DFT results

formula; space group; system; theory; result
CoRhPt4Al6; I4/mmm; -; r2SCAN; lowest Γ-point phonon frequency excluding acoustic modes (imaginary reported as negative) 38.59 1/cm
Sc2ZnGeO6; R3, no. 146; -; PBEsol; lowest Γ-point phonon frequency excluding acoustic modes (imaginary reported as negative) 101.6 1/cm
TbZnSn2 intermetallic; P4/nmm, no. 129; -; PBEsol; lowest Γ-point phonon frequency excluding acoustic modes (imaginary reported as negative) 58.53 1/cm
Ni3Pd intermetallic; I4/mmm, no. 139; -; r2SCAN; lowest Γ-point phonon frequency excluding acoustic modes (imaginary reported as negative) 137.5 1/cm
BaSi2 (barium silicide); P6/mmm, no. 191; -; SevenNet-0 (machine-learned potential); lowest Γ-point phonon frequency excluding acoustic modes (imaginary reported as negative) -31.81 1/cm
LuH2Se2Cl; P21/m; -; r2SCAN; lowest Γ-point phonon frequency excluding acoustic modes (imaginary reported as negative) 52.96 1/cm
K2Na2ZrS3Se; Cm, no. 8; -; r2SCAN; "lowest Γ-point phonon frequency excluding acoustic modes (imaginary reported as negative) 55.16 1/cm; orientationally averaged electronic relative permittivity ε_r,∞ 2.867; directionally averaged long-wavelength refractive index 1.693"
SrRuIrGa2 intermetallic; I-4m2, no. 119; -; HSE06; lowest Γ-point phonon frequency excluding acoustic modes (imaginary reported as negative) 62.37 1/cm
Mo2W2Se7S; Cm, no. 8; -0.5% [001] uniaxial strain; r2SCAN+D3(BJ); lowest Γ-point phonon frequency excluding acoustic modes (imaginary reported as negative) 24.69 1/cm
Ca2AsPS6; R3, no. 146; +1% (0001) biaxial strain; r2SCAN+D3(BJ); lowest Γ-point phonon frequency excluding acoustic modes (imaginary reported as negative) 40.94 1/cm
HfCoGe2 (hafnium cobalt germanide); P4/nmm, no. 129; +3% (110) biaxial strain; PBEsol; lowest Γ-point phonon frequency excluding acoustic modes (imaginary reported as negative) 86.37 1/cm
β-Mg2Si; -; at 1.5 GPa; r2SCAN; lowest Γ-point phonon frequency excluding acoustic modes (imaginary reported as negative) 274.6 1/cm